Calculated properties

With r2SCAN, we obtain for ScAsTe (space group Pnma) a formation energy of -1.10 eV/atom.
With HSE06, we obtain for Cd8Te7S (space group P-42m) a calculated band gap with spin-orbit coupling of 1.25 eV.
Calculations on Y2(SeO3)2(SeO4) (space group C2/c) with HSE06 yield a formation energy of -1.81 eV/atom.
With r2SCAN, we obtain for the (10-10) face of Lu2Fe3O7 (space group P63/mmc) a work function of 4.23 eV.